Crystal  Symmetry  experimental value  Theory  Result
Cs3CrF5  P4/mbm, No. 127  -  r2SCAN+U  crystallographic density Dx 4.39 g/cm3; energy relative to the most stable decomposition products 64 meV atom⁻¹
PbGeO3  Pm-3m  PbGeO3 (phase not stated): optical gap 3.94 eV (powder, nanostructure, flower-like microstructures of nanorods 100-300 nm wide, optical absorption edge)  PBE  calculated energy gap 0.0 eV
SnP2SeS5  P1, No. 1  -  HSE06+D3  cell volume per atom 22 Å³/atom
Ti2AgAl  P4/mmm  -  optB86b-vdW  E_f -0.2 eV per atom